{"compound": "amorphous InGaZnO4", "system": "O atom (bonded to 1 Ga and 2 Zn; 3.35 Å from the defect) at an O vacancy (charge 0; the missing O was bonded to 1 In, 1 Ga and 1 Zn; nearest metals Ga at 1.7 Å, Zn at 1.8 Å, In at 2.4 Å, Zn at 3.2 Å and In at 3.4 Å)", "method": "DFT (r2SCAN)", "remark": "such values missed their lab check; a learned potential made the glass", "¹⁷O quadrupolar coupling constant C_Q [MHz]": 5.93, "asymmetry parameter η of the electric field gradient tensor": 0.66}